Calculated properties

According to LAK on r2SCAN geometries, an In atom (bonded to 5 O; 2.72 Å from the defect) at interstitial H (charge +1; as a hydroxyl; nearest metals Ga at 2.4 Å, In at 2.6 Å, In at 2.7 Å, Zn at 2.8 Å and In at 3.0 Å) in amorphous multicomponent oxide with In, Ga and Zn cations in a mole ratio of 3:1:1 (remark: such values missed their lab check, which had only other elements; a learned potential made the glass) has a nuclear quadrupole interaction constant C_Q(¹¹⁵In) of -149 MHz.

According to PBE0-D3(BJ)/SMD//B3LYP-D4, Si-Cl bond scission by NH3 in the halogen-etched Si model cluster Si(SiH3)3-Cl in water (3 added explicit waters, c(etchant) = 1 mol/L, along the associative path) (remark: this method missed its lab check; no saddle was found, so a constrained structure stands in for it) has a G(TS2) − G(separated reactants) for the Si–Cl bond-breaking step at 25 °C of 41.4 kJ/mol.

At the harmonic transition-state theory on rev-vdW-DF2 level, cyclo[CH(O)CHCHCHCH](ads) → CHCHCHCHCHO(ads) on Pt(111) (remark: this method missed its lab check on barriers) shows a log10(k1/s⁻¹), forward step, T = 200 °C of 5.0, a log10(k1/s⁻¹), forward step, T = 300 °C of 6.6, a log10(k1/s⁻¹), forward step, T = 400 °C of 7.6 and a base-10 logarithm of the reverse reaction rate constant in s⁻¹ at 300 °C of 3.6.

At the HSE06 at r2SCAN's lattice level, interstitial O complexed with interstitial O (O_i–O_i) in monoclinic zirconium oxide (space group P2_1/c) (charge +1, at a 3-fold site of O, C1 symmetry, local vibrational mode: the highest of 2, mainly a stretch of O-O) (remark: its lab check passed, but had no case like this) shows a harmonic vibrational frequency of 1076 cm-1.

According to r2SCAN+rVV10, the band of the Si-H stretch of SiH bonded to three Si (one mode per cell) at the reacting site after the step Ge2H6(g) → Ge2H5* + H* (at neighbouring atoms of two dimers in one row (bare Si and bare Ge)) on adsorbate-free Si(001)-(2x1) (computational cell 2.4 nm² in area) (remark: the product may have lower forms) has an average bond length for the stretching mode of 1.495 Å and an axial component of the bond's Cartesian interatomic force constant of 15.8 eV/Å².

According to RPBE on r2SCAN geometries, a substitutional Cd impurity at the Ta site (Cd_Ta) in tantalum disilicide (TaSi2) (space group P6_222) (remark: not checked against measurements) has a dissolution energy of Cd with elemental bulk Cd and Ta as reference states of 4.42 eV.

At the RPBE on rescaled r2SCAN geometries level, interstitial O paired with V substituting for Cu in copper (Cu) (space group Fm-3m) (supercell with 108 lattice sites) (remark: not checked against measurements; only an order of magnitude, with no vibrational entropy) shows an equilibrium log₁₀[c_pair/(c1 c2)] in dilute solution at 100 °C (c1 and c2 for unpaired atoms, all concentrations per host atom) of 15.2 and an equilibrium log₁₀[c_pair/(c1 c2)] in dilute solution at 400 °C (c1 and c2 for unpaired atoms, all concentrations per host atom) of 8.8.

According to r2SCAN with a full core hole, an O atom (neighbours Ga at 1.90 Å (which has 5 O), Ga at 1.98 Å (4 O), In at 2.11 Å (5 O), Zn at 2.20 Å (5 O); 2.47 Å from the defect) at an O vacancy (charge 0; the missing O was bonded to 2 In and 2 Ga; nearest metals Ga at 1.6 Å, In at 1.8 Å, In at 2.5 Å, Ga at 2.8 Å and Zn at 2.9 Å) in amorphous multicomponent oxide with In, Ga and Zn cations in a mole ratio of 2:3:1 (remark: such values missed their lab check; a learned potential made the glass) has an O K-edge XAS onset shift vs. the same atom in the defect-free structure of -0.51 eV and an O K-edge XAS spectral centroid relative to that of the same atom in the absence of the defect of -0.50 eV.

At the HSE06 at r2SCAN's lattice level, a substitutional Si impurity at the Ga site complexed with a substitutional Zn impurity at the Ga site (Si_Ga–Zn_Ga) in monoclinic gallia (charge +1, at a 4-fold site of Ga, C1 symmetry, local vibrational mode: the 2nd highest of 4, mainly a stretch of O-Si) (remark: its lab check passed, but had no case like this) shows a harmonic vibrational frequency of 884 cm-1.

At the HSE06 on r2SCAN geometries level, an O atom (bonded to 4 In; 3.83 Å from the defect) at interstitial H (charge +1; as a hydroxyl; nearest metals In at 2.5 Å, In at 2.6 Å, In at 2.6 Å, In at 3.0 Å and In at 3.4 Å) in amorphous In2O3 (remark: such values missed their lab check; a learned potential made the glass; the sign means little, as η is near 1) shows a ¹⁷O quadrupole coupling constant (C_Q) of -2.63 MHz.

According to r2SCAN+rVV10, antipolar orthorhombic (Pbca) Hf0.5Zr0.5O2 with Se on 6.25% of the anion sites (no applied stress, one SQS realization with cell contents Hf16Zr16O60Se4) (remark: the antipolar phase is strongly distorted) has an effective coordination number of Hf of 6.4, a d_mean(Hf), bond length of 2.143 Å, an effective coordination number of Zr of 6.1, a d_mean(Zr), bond length of 2.152 Å, an effective coordination number of O of 3.3 and a d_mean(O), bond length of 2.142 Å.

At the r2SCAN level, a substitutional N impurity at the O site (N_O) in tetragonal perovskite lead titanium oxide (Wyckoff position 2c, coordinated by 2 Ti at an average distance of 1.97 Å) shows a QTAIM charge of the N atom with the defect in the +5 charge state of 0.39 e.

At the r2SCAN level, an O atom (bonded to 2 In and 2 Zn; 3.80 Å from the defect) at an O vacancy holding one H (charge -1; as H on metal; the missing O was bonded to 3 In and 1 Zn; nearest metals In at 2.1 Å, Zn at 2.3 Å, In at 2.4 Å, In at 2.4 Å and In at 3.1 Å) in amorphous multicomponent oxide with In, Ga and Zn cations in a mole ratio of 1:3:6 (remark: not checked against measurements; a learned potential made the glass; it may ionize in a larger cell; metals trap two of the electrons, and in HSE06 such forms are almost never as stable as charge +1; without the cell's charged background, about 0.2 eV higher per unit of positive charge; with the core hole its sign may differ) shows an O 1s XPS binding energy shift (initial-state approximation) referenced to the mean of all O sites in the defect-free film of 0.08 eV and an O 1s binding energy shift without final-state effects, relative to the same atom in the absence of the defect of -0.26 eV.

At the r2SCAN-D4/SMD//B3LYP-D4 level, water attack on the Si-O bond of the PSG model cluster SiF3-OPO(OH)2, aided by H3PO4, in aqueous solution, cleaving that bond (3 added explicit waters, c(etchant) = 1 mol/L, along the associative path) (remark: this method missed its lab check) shows a Gibbs free energy of activation ΔG‡ at 25 °C for the greatest climb from the reactants or any previously reached minimum (whether or not on the path) of 34.1 kJ/mol and a log10 of the pseudo-first-order Eyring rate constant per bond in s⁻¹ at 25 °C and 1 mol/L etchant of 6.8.

At the r2SCAN level, Cu diffusion along the Σ5 (210)[001] symmetric tilt grain boundary in fcc Ir (remark: this method missed its lab check) shows an energy barrier for migration along [001] of the pair formed by Cu on an Ir site and an Ir vacancy of 1.51 eV, an energy barrier for migration along [1-20] of the pair formed by Cu on an Ir site and an Ir vacancy of 1.83 eV, an energy barrier for Cu interstitial or interstitialcy migration along [001] of 1.67 eV and an energy barrier for Cu interstitial or interstitialcy migration along [1-20] of 2.29 eV.

According to r2SCAN with semicore states, an O atom (bonded to 3 In and 1 Zn at 2.05 to 2.24 Å) in amorphous multicomponent oxide with In, Ga and Zn cations in a mole ratio of 2:1:3 (undefected host, quenched structure no. 5) (remark: such values missed their lab check; a learned potential made the glass) has a ¹⁷O quadrupole coupling constant (C_Q) of -2.16 MHz.

At the RPBE + transition-state theory with r2SCAN vibrations level, interstitial Mo in Al8Mo3 (space group C2/m) (cell with β = 101°) (remark: the same calculation in r2SCAN missed its lab check on diffusion in compounds; its lowest form is Mo on Al's site plus Al interstitial; a lower path may exist) shows a log10(D_defect,a / cm² s⁻¹) at 300 °C of -9.9.

At the optB88-vdW//rev-vdW-DF2 level, the dissociation of adsorbed SiH3Cl into adsorbed SiH3 and adsorbed Cl on the Si-terminated (011) surface of PtSi (b < a < c setting) precovered with 17.7 Pt per nm² (slab area 1.58 × 10⁻¹⁴ cm² per cell) (remark: the same calculation in rev-vdW-DF2 missed its lab check on clean surfaces' barriers; an adsorbed state may be short-lived; it may split as it lands; the path may rise further; only an estimate, as no saddle converged; further bonds break past the saddle; the top lies below the separated reactants or products) shows an activation barrier relative to the adsorbed reactant of -0.01 eV.

At the r2SCAN on PBEsol geometries level, randomly placed In atoms on Al sites in NiAl (space group Pm-3m) (6.1 per 100 lattice sites, or 12% of the Al sites) shows an estimated relative weight of Ni states in the Fermi-level PDOS of 88 %, an estimated relative weight of Al states in the Fermi-level PDOS of 8 % and an estimated relative weight of In states in the Fermi-level PDOS of 4 %.

According to transition-state theory on r2SCAN+rVV10 with PBEsol's prefactor, a single Rh adatom at a type-A step edge (square microfacet) of Pd(111) (remark: this method missed its lab check on barriers; the adatom is metastable, as it's lower once it enters or rearranges the surface; the slab's magnetism may be an artefact; the prefactor is assumed, and may be tenfold off; only a scale, as the barrier is under 3 kT) has a per-path rate constant for interlayer exchange down the step at 100 °C of 1.7e+11 s⁻¹, a per-path rate constant for interlayer exchange down the step at 250 °C of 3.5e+11 s⁻¹ and a per-path rate constant for interlayer exchange down the step at 400 °C of 5.3e+11 s⁻¹.

At the HSE06 level, a substitutional Mg impurity at the Hf site complexed with the O vacancy (Mg_Hf–V_O) in ordered Hf0.5Zr0.5O2 (space group Pc) (O site, 2 Hf + 1 Zr neighbours at a mean 2.11 Å, net moment 0 μB at charge 0 and 1 μB at charge -1) shows a ΔQ in the one-dimensional configuration coordinate diagram (0/-1) of 2.91 amu^½ Å and a largest shift in atomic position between the relaxed 0 and -1 charge states of 0.23 Å.

At the r2SCAN ΔSCF level, an O atom (neighbours Ga at 1.81 Å (which has 4 O), Ga at 1.83 Å (4 O), Zn at 2.01 Å (4 O)) in amorphous Ga-Zn-O with Ga:Zn = 1:2 (undefected host, quenched structure no. 3) (remark: not checked against measurements; a learned potential made the glass) shows a XPS chemical shift ΔEb of the O 1s level relative to its mean in the defect-free film of 0.07 eV.

According to PBEsol on HSE06 geometries, a substitutional B impurity at the Mg site complexed with a substitutional F impurity at the O site (B_Mg–F_O) in magnesia (MgO) (charge -1, spin 1/2, about Cs symmetry, nucleus: F with 4 Mg at 1.88 to 2.18 Å, part of the defect, 2.55 Å from the atom with the most spin) has an integrated spin magnetization in the atom's Voronoi volume of 0.017 electrons.

At the HSE06 on r2SCAN geometries level, an O atom (bonded to 1 In, 2 Ga and 1 Zn; 2.70 Å from the defect) at an O vacancy (charge 0; the missing O was bonded to 1 In, 1 Ga and 1 Zn; nearest metals Ga at 1.7 Å, Zn at 1.7 Å, In at 2.9 Å, Ga at 3.1 Å and Ga at 3.2 Å) in amorphous In-Ga-Zn oxide (In:Ga:Zn = 1:2:1) (remark: such values missed their lab check; a learned potential made the glass; includes a lasting rearrangement of the glass) shows a ¹⁷O quadrupole coupling constant (C_Q) of 2.60 MHz.

At the HSE06 level, a substitutional vanadium impurity at the B site in zinc blende boron nitride (charge 0, spin 1, about Td symmetry, nucleus: B with 4 N at 1.56 Å, 3.61 Å from the atom with the most spin, mean of 6 alike) (remark: in a test radical the isotropic part was over 25% off the all-electron value) shows an A(¹¹B) principal value (smallest in magnitude) of -0.45 MHz, a middle ¹¹B hyperfine tensor eigenvalue (ordered by magnitude) of -0.46 MHz, a largest-magnitude principal value of A(¹¹B) of 1.26 MHz and a core polarisation term of the ¹¹B isotropic HFCC of 0.01 MHz.

At the binary-encounter-Bethe (BEB) theory on Hartree-Fock orbitals with an ωB97M-V threshold level, gaseous Fe(NO)2 (name: dinitrosyliron) (remark: not checked against measurements; its ionization threshold is unsure; spin-contaminated) shows a total EI cross section (10 eV) of 0.190 Å², a total EI cross section (12 eV) of 0.493 Å², a total EI cross section (15 eV) of 1.11 Å², a total EI cross section (20 eV) of 2.38 Å², a total EI cross section (30 eV) of 4.86 Å² and a total EI cross section (50 eV) of 7.37 Å².

According to HSE06, a substitutional W impurity at the In site (W_In) in ordered In0.5Al0.5P (space group P-4m2) (Δμi = 0 for all elements, relative to the elemental phases) (remark: a hybrid suits this metal reservoir poorly; not checked against measurements) has a formation energy for EF in the middle of the band gap of 2.88 eV, a preferred defect charge q with the electron chemical potential at mid-gap of 1 e, a formation energy in the +2 charge state with the Fermi level at the valence band maximum of 1.65 eV, a formation energy in the +1 charge state with the Fermi level at the valence band maximum of 1.74 eV, a formation energy in the 0 charge state with the Fermi level at the valence band maximum of 3.07 eV and a formation energy in the -1 charge state with the Fermi level at the valence band maximum of 4.99 eV.

At the rev-vdW-DF2 level, cyclo-[C(CH2CH3)CH2CH2CH2CH2] on Al-terminated Ni2Al3(10-11) shows a net adsorbate charge (Bader partitioning of the electron density) of -0.81 e, a ΔΦ upon adsorption (1 adsorbate per 1.21 nm²) of -0.23 eV and an ω_max of the adsorbate (harmonic) of 3008 cm-1.

According to TASK, an interstitial O atom near the interface of a HfO2 layer on Si(001) (HfO2 on the lower Si(001) face, interface 2, 0.6 Å into the Si, bonded to 2 Si for q = +2, to 2 Si for q = 0) (remark: one site in one model; one charge is only metastable; the same calculation in HSE06 missed its lab check) has an E(+1/0) − EV, with EV of Si of -0.57 eV.

At the rev-vdW-DF2 on r2SCAN+rVV10 geometries level, the reaction Si-O + CH3OH → Si-OCH3 + H-O of one molecule with one Si-O bond in a-HfSiO4 (one 1.59 Å bond screened for low product energy, nearest neighbours 4 O for the attacked Si and 1 Si plus 1 Hf for the leaving O, whose bond angle is 103°) (remark: barely checked against measurements; a learned potential made the glass; other bonds change too; probably about 0.2 eV too low, to judge by coupled cluster on molecules; the search is unsure in glasses with a metal; includes the molecule's move from another atom, where it may react more easily; leaves out any barrier to the bond's final parting) shows an activation energy Ea from the lowest-energy pre-reaction state at the bond of 0.46 eV.

At the PBEsol level, F diffusion along the coincidence interface of W(110) with N-terminated TiN(111) (commensurate 14:13 interface supercell, rotated 0.8°, TiN strained 0.8%/-2.2%) (remark: the same calculation in r2SCAN missed its lab check; an idealized interface) shows an energy of substitutional F relative to the lowest-energy F configuration there of 0.00 eV and an energy of the F_W–V_W pair relative to the most stable F state there of 1.46 eV.

According to r2SCAN ΔSCF, a Ta atom (bonded to 1 O at 2.04 Å and 5 N at 2.07 to 2.31 Å; bonded to the added O; 2.1 Å into the electrode from the electrode's outer plane) at interstitial O (3.3 Å into the electrode from the electrode's outer plane) in a stack of amorphous SiO2 between TaN(001) electrodes with 4.0 more O per nm² (remark: atoms' shifts narrowly missed their lab check; one small model of the interface; includes a wider rearrangement of the stack) has a Ta 4f core-level shift (CLS) referenced to the same atom in the defect-free cell of 0.45 eV.